compound	space group	theory	energy of mixing from AlAs and AlSb in the F-43m structure [meV/atom]
Al2SbAs	P-4m2	DFT (PBE)	33.34